Simulation summary

Compound	Case	Theory	Remark	Result
junction of face-centered cubic copper (111) and hexagonal close-packed ruthenium (0001)	listed from the bottom up, coherent, strained by up to 3.5%, close-packed rows parallel	DFT-r2SCAN	an idealized interface	net Bader charge per unit area of the lower Cu 0.4 e/nm²; areal Bader charge density of the top Ru -0.4 e/nm²
fcc Cu(111) / 7 atomic planes of Ta-terminated rock-salt TaN(111) / 4 atomic planes of hcp Ru(0001) / fcc Cu(111) junction	listed from the bottom up, matched at 13:9:12:13 surface cells, strained by up to 1.6%, each crystal's close-packed rows turned from the last one's by 14° then 30° then 16°, the two leads aligned	DFT-r2SCAN	an idealized interface; a lower structure may exist	net Bader charge per unit area of the lower Cu -4.4 e/nm²; TaN net Bader charge per unit interface area 10.2 e/nm²; net areal charge of the Ru from Bader (QTAIM) partitioning -6.1 e/nm²; areal Bader charge density of the top Cu 0.3 e/nm²
fcc Cu(111) / D513 Ni2Al3(11-20) junction	listed bottom to top, 12:2 surface-cell match, strain ≤ 2.8%, close-packed rows parallel	DFT-r2SCAN	an idealized interface	net Bader charge per unit area of the lower Cu -3.8 e/nm²; areal net Bader charge of the upper Ni2Al3 3.8 e/nm²
fcc-Cu(111)/CsCl-structured NiAl(110) heterointerface	stack order bottom → top, 20:9 coincidence-lattice match, strained by at most 2%, twist angle 14° between consecutive crystals' close-packed rows	DFT-r2SCAN	an idealized interface	net Bader charge per unit area of the lower Cu -3.3 e/nm²; areal net Bader charge of the upper NiAl 3.3 e/nm²
the fcc Cu(111) / Al-terminated Cmmm Al2Ti(001) junction	listed from the bottom up, matched at 18:4 surface cells, strained by up to 2.5%, each crystal's close-packed rows turned from the last one's by 2°	DFT-r2SCAN	an idealized interface	net Bader charge per unit area of the lower Cu -6.6 e/nm²; areal net Bader charge of the upper Al2Ti 6.6 e/nm²
fcc Cu(001) / fcc Ir(001) interface	stack order bottom → top, 10:9 coincidence-lattice match, strained by at most 1%, twist angle 18° between consecutive crystals' close-packed rows	DFT-r2SCAN	an idealized interface	net Bader charge per unit area of the lower Cu 2.2 e/nm²; areal Bader charge density of the top Ir -2.2 e/nm²
fcc Cu(111) / 1 atomic plane of bcc Ta(110) / fcc Cu(111) junction	films in order from the bottom, supercell of 14/10/14 surface cells, strained ≤ 2.1% to match, close-packed rows of each film at 9° then 9° to those of the film below, no misorientation between the two leads	DFT-r2SCAN	an idealized interface; a layer is distorted or partly rebuilt; a lower structure may exist	net Bader charge per unit area of the lower Cu -3.7 e/nm²; net areal charge of the Ta from Bader (QTAIM) partitioning 7.3 e/nm²; areal Bader charge density of the top Cu -3.7 e/nm²
the fcc Cu(111) / about 10 Å of melt-quenched Ti2ON / fcc Cu(111) junction	the lowest in energy of 3 small samples, listed from the bottom up, close-packed rows parallel, the two leads aligned	DFT-r2SCAN	a learned potential made the glass	net Bader charge per unit area of the lower Cu -3.8 e/nm²; Ti2ON net Bader charge per unit interface area 7.3 e/nm²; areal Bader charge density of the top Cu -3.5 e/nm²